Simulation summary

Crystal & Symmetry & Case & Theory & Remark & Result \\
\hline
gas-phase dissociative electron attachment e⁻ + guan → (CH3)2NC(N)NCH(CH3)2 + iPr⁻ & - & parent molecule: the neutral radical of the N,N'-diisopropyl-2-dimethylamidoguanidinato ligand & B2GP-PLYP-D3(BJ)//ωB97X-D3(BJ) & not checked against measurements & thermochemical threshold Eth(0 K) 3.37 eV \\
rutile-type TiO₂–SnO₂ superlattice with (110) interfaces & - & 1 and 3 cation planes in turn, stress-free & r2SCAN+rVV10 & not checked against measurements & formation energy from 0.25 rutile TiO₂ and 0.75 rutile SnO₂ 60.2 meV per formula unit \\
bixbyite In2O3 & Ia-3 & F on O's site, charge +1, atom: O with 4 In at 2.17 to 2.24 Å and 1 F at 2.76 Å, 2.8 Å from the defect & PBEsol ΔSCF on r2SCAN geometries & such values missed their lab check & binding-energy shift of the O 1s photoemission peak from its position in the defect-free material 0.57 eV \\
elementary step Co(CH₂CHCH₂)(CO)₂* + * → Co(CH₂CHCH₂)(CO)* + CO* on Si-terminated CoSi₂(111) & - & - & harmonic transition-state theory on r2SCAN+rVV10//rev-vdW-DF2 & the same calculation in rev-vdW-DF2 missed its lab check on barriers; no saddle, as the path falls straight to the products & log10 of the rate constant of the forward reaction in s⁻¹ at 200 °C 10.1; log10 of the rate constant of the forward reaction in s⁻¹ at 300 °C 10.6; log10 of the rate constant of the forward reaction in s⁻¹ at 400 °C 11.0; log10(k_rev/s⁻¹) at 300 °C, per site at unit coverages -0.2 \\